Ti substituting for Ni at the Σ5 (310)[001] symmetric tilt grain boundary in fluorite NiSi2, energetically preferred site, 0.92 nm² of boundary area per solute atom | r2SCAN | r_min(Ti–Si) measured from the solute 2.45 Å | r_min(Ti–Ni) measured from the solute 2.74 Å | QTAIM charge of the Ti solute 1.25 e | Ti solute Voronoi volume 13.1 Å^3
isolated S atom adsorbed on the basal plane of single-layer 1T-SnS2 | transition-state theory on rev-vdW-DF2 (remark: the same calculation in r2SCAN+rVV10 missed its lab check on barriers; the prefactor is assumed, and may be tenfold off) | rate constant k_hop(25 °C) per path, easiest direction 140 s⁻¹ | rate constant k_hop(100 °C) per path, easiest direction 25000 s⁻¹ | rate constant k_hop(250 °C) per path, easiest direction 9.5e+06 s⁻¹ | rate constant k_hop(400 °C) per path, easiest direction 2.7e+08 s⁻¹
H adatom layer on the (100) face of iridium, A = 1.19 nm² | rev-vdW-DF2 | mean formation energy per adsorbate at 15.9 per nm², against H2(g) -0.63 eV | mean formation energy per adsorbate at 21.0 per nm², against H2(g) -0.56 eV | mean formation energy per adsorbate at 23.5 per nm², against H2(g) -0.52 eV
amorphous SiO2 with 4.1 F/nm², ligand transfer F* + Si(CH3)3(NMe2) → NMe2* + SiF(CH3)3, which hands NMe2 to a top Si atom (originally bonded to 3 O and 1 F), cell area 1.45 nm² | r2SCAN+rVV10 (remark: one patch of a glass that a learned potential made; the surface is metastable, as it has a lower form) | length of the newly formed N-Si bond in the product 1.68 Å
bare w-ZnO(10-10), N atom (in C6H18N3Sn; bonded to 2 C and Sn, and to Zn of the surface; one of 2 alike) of the adsorbed product of the step Sn(NMe2)4 → Sn(NMe2)3* + NMe2*, 0.75 nm⁻² coverage | r2SCAN ΔSCF on r2SCAN+rVV10 geometries (remark: its lab check passed, but had no case like this; the product may have lower forms) | N 1s binding energy (referenced to the vacuum level of the adsorbate-free surface, calibrated to one measured line) 404.04 eV
bare Mo(110) surface, band of the rock of CH3 bonded to Mo and Si (the 2nd highest in wavenumber of 3 such; 2 modes per cell) at the reacting site after the step SiMe3(NMe2) → SiMe3* + NMe2*, simulation cell of 1.1 nm² | r2SCAN+rVV10 (remark: such values missed their lab check in r2SCAN+rVV10; the product may have lower forms) | harmonic wavenumber of the lowest mode in the band 745 cm⁻¹ | ν̃_harm of the band's highest-wavenumber component 767 cm⁻¹
hydroxylated α-Al2O3(0001) surface bearing 5.1 terminal OH and 5.1 bridging OH per nm², reaction O-H* + ZrCl4 → O-ZrCl3* + HCl (first ligand exchange), simulation cell of area 1.37 nm² | transition-state theory on rev-vdW-DF2//r2SCAN+rVV10 (remark: r2SCAN+rVV10 missed its lab check on barriers; other bonds change too; the products lie above the transition state) | lg(k/s⁻¹) for passage over the barrier from the adsorbed state at 100 °C -2.6 | lg(k/s⁻¹) for passage over the barrier from the adsorbed state at 200 °C 0.5 | lg(k/s⁻¹) for passage over the barrier from the adsorbed state at 300 °C 2.4 | lg(k/s⁻¹) for passage over the barrier from the adsorbed state at 400 °C 3.8
amorphous indium gallium zinc oxide with an atomic ratio of In:Ga:Zn = 1:3:6, Zn atom (bonded to 4 O; 3.76 Å from the defect) at an O vacancy holding one H (charge +1; as H on metal; the missing O was bonded to 2 Ga and 2 Zn; nearest metals Zn at 1.8 Å, Ga at 1.9 Å, Ga at 2.4 Å, Zn at 2.4 Å and Ga at 3.5 Å) | LAK on r2SCAN geometries (remark: such values missed their lab check; a learned potential made the glass) | C_Q(⁶⁷Zn) -26.8 MHz
4H-SiC (P63mc), F on C's site next to vanadium (V, which isn't a vacancy) on Si's site, in its lowest form at each charge | r2SCAN (remark: not checked against measurements) | V_rel (q = +2, E_F = VBM) 8.2 Å^3 | V_rel (q = +2, E_F = CBM) 8.9 Å^3 | strain derivative of the defect formation energy, dE_f/dε, for biaxial tension in the (001) plane, q = +2, E_F at the VBM -297 meV/% | strain derivative of the defect formation energy for uniaxial stress along [100] (tensile strain positive), charge state +2, E_F at the VBM, minimum over defect orientations -121 meV/% | maximum strain derivative of the defect formation energy over orientations, uniaxial tension along [100], charge state +2, Fermi level at the VBM -118 meV/%
GaN(10-10) surface with one NH2 bonded to each topmost Ga atom and one H to each topmost N atom, reaction NH2* + MeOH → OMe* + NH3 (surface group's replacement), simulation cell of area 0.99 nm² | r2SCAN+rVV10 (remark: charges from the smooth valence density) | Bader charge on the reacting Ga atom in the transition state 1.69 e | Bader charge on the reacting N atom in the transition state -1.36 e | Bader charge on the reacting O atom in the transition state -1.24 e | Bader charge on the reacting H atom in the transition state 0.49 e
AlCp adsorbed on Al-terminated NiAl(100) | detailed balance with unit sticking on r2SCAN+rVV10//rev-vdW-DF2 (remark: the same calculation in rev-vdW-DF2 missed its lab check on binding energies; an adsorbate's ring lies on the surface, and has nearly left its metal) | log₁₀ of the desorption rate coefficient in s⁻¹ at 200 °C -11.6 | log₁₀ of the desorption rate coefficient in s⁻¹ at 300 °C -6.4 | log₁₀ of the desorption rate coefficient in s⁻¹ at 400 °C -2.8
MoPt2-type WPt2 | r2SCAN + SOC (remark: not checked against measurements) | G/A (ballistic) across (111) 0.989 ×10¹⁵ S/m² | ⟨G/A⟩ in the ballistic limit, averaged over all plane normals 0.799 ×10¹⁵ S/m²